Simulation summary

MoO2F adsorbed on Mo(321)
functional: optB88-vdW//rev-vdW-DF2
remark: the same calculation in rev-vdW-DF2 missed its lab check on binding energies
harmonic free energy of adsorption at 10 Pa (200 °C): -4.66 eV
harmonic free energy of adsorption at 10 Pa (300 °C): -4.36 eV
harmonic free energy of adsorption at 10 Pa (400 °C): -4.07 eV

the reactant complex of the gas-phase abstraction CoCl2 + SiH3 → CoCl + SiH3Cl, triplet
functional: PBE0-D3(BJ)//ωB97X-D3(BJ)
remark: not checked against measurements
enthalpy at 298 K relative to the separated reactants: -133.1 kJ/mol

amorphous InGaZnO_x (In/Ga/Zn molar ratio 1/1/2), O atom (bonded to 1 Ga and 2 Zn; 2.86 Å from the defect) at an O vacancy holding one H (charge +1; as H on metal; the missing O was bonded to 1 In and 3 Zn; nearest metals Zn at 1.8 Å, In at 2.1 Å, Zn at 2.3 Å, Zn at 2.5 Å and Zn at 3.6 Å)
functional: HSE06 on r2SCAN geometries
remark: such values missed their lab check; a learned potential made the glass
quadrupole coupling C_Q of ¹⁷O: 5.47 MHz

the gas-phase reaction WCl4(NMe2)2 → WCl3(NMe2)2 + Cl
functional: ωB97M-V//PBE0-D3(BJ)
remark: unsure, as CCSD(T) disagrees
bond dissociation enthalpy at 298 K: 225.8 kJ/mol
Gibbs energy of reaction at 298 K and 1 bar: 185 kJ/mol
Gibbs energy of reaction at 500 K and 1 bar: 156 kJ/mol
Gibbs energy of reaction at 700 K and 1 bar: 127 kJ/mol

electron-impact fragmentation of SiCl2(OH2) gas into the cation SiCl(OH2)⁺ and the atomic anion Cl⁻
functional: r2SCAN-D4//ωB97X-D3(BJ)
remark: not checked against measurements
thermochemical threshold energy at 0 K: 7.24 eV

dissociation of TiBr4* into TiBr3* and Br* on the Si-terminated TiSi(210) surface (lattice parameters b < c < a)
functional: optB88-vdW//rev-vdW-DF2
remark: the same calculation in rev-vdW-DF2 missed its lab check
activation barrier from the adsorbed reactant: 0.08 eV
energy of the transition state relative to the gas-phase reactant: -2.41 eV

the aqueous cleavage of the Si-N bond of Si(CH3)2(NH2)-NHSiH3 (a cluster model of SiCN) by H3PO4, 3 further explicit waters, etchant at 1 mol/L, associative path
functional: LC-ωPBE-D3(BJ)/SMD//B3LYP-D4
remark: this method missed its lab check
Gibbs energy of the product complex relative to the separated reactants (25 °C): -49.0 kJ/mol

(Ca, Ti)-codoped w-AlN with Ca on 8.33% and Ti on 8.33% of cation sites, (0001) film, 0% epitaxial strain, one Al40Ca4Ti4N48 SQS supercell
functional: DFT (PBEsol)
remark: the same calculation in r2SCAN+rVV10 missed its lab check
electromechanical coupling kt²: 9.8 %